Calculated properties

When an O atom (bonded to 4 In; 2.79 Å from the defect) at interstitial H (charge -1; as H on metal; nearest metals Zn at 1.8 Å, In at 1.8 Å, In at 2.6 Å, In at 3.2 Å and Ga at 3.3 Å) in non-crystalline InGaZnO<sub>4</sub> is calculated with r2SCAN (remark: such values missed their lab check; a learned potential made the glass; usually not the lowest form at this charge; includes a lasting rearrangement of the glass), the oxygen-17 quadrupolar coupling C_Q is 3.02 MHz and the quadrupolar asymmetry parameter η<sub>Q</sub> is 0.50.